Computed values

According to r²SCAN, La₃Ni (Cmcm) has an E_f of -0.14 eV atom⁻¹. In the lab, La3Ni (Pnma) shows a formation enthalpy of -52.1 kJ/mol.
According to r2SCAN+rVV10, NaBiMo2O8 (I-4) has an E_f of -2.08 eV atom⁻¹.